First-principles data

Q: What does DFT-r2SCAN give for Ca3Sc3Ge2TaO14 [P321] (on the lattice of Ca3Sc3Si2TaO14)?
A: The electron band mass is 0.64 m0.

Q: What does rev-vdW-DF2 give for monoclinic La4SiGeBr4 [P2/m] (shear strain of +2.4% between the [100] and [010] directions) (remark: doubtful: the gap is so narrow that the bands may be inverted)?
A: The electron band mass is 0.32 m0.

Q: What does DFT-PBEsol give for InGa6P7 [R3m] (remark: doubtful)?
A: The electron band mass is 0.19 m0.

Q: What does rVV10 give for monoclinic C6H6BrN [P21/m] (remark: doubtful)?
A: The electron band mass is 3.19 m0.